DFT results

[ωB97X-D3(BJ)] gas-phase formation of WH2Br3 and BH2Br from WHBr4 and BH3 via ligand exchange: interatomic distance R(W-H) of the newly created bond in the first product = 1.66 angstrom, W–H Mayer bond order in the first product (new bond) = 0.92, W Hirshfeld charge (first product) = 0.35 e, B-Br bond length in the second product (bond formed by the reaction) = 1.89 angstrom, Mayer bond order of the new B-Br bond in the second product = 1.34, partial atomic charge of boron in the second product (Hirshfeld method) = 0.15 e
[ωB97X-D3(BJ)] the gas-phase ligand exchange WH3(O)F + AlH3 → WH4(O) + AlH2F: interatomic distance R(W-H) of the newly created bond in the first product = 1.78 angstrom, W–H Mayer bond order in the first product (new bond) = 0.95, W Hirshfeld charge (first product) = 0.59 e, Al-F bond length in the second product (bond formed by the reaction) = 1.66 angstrom, Mayer bond order of the new Al-F bond in the second product = 1.08, partial atomic charge of aluminum in the second product (Hirshfeld method) = 0.61 e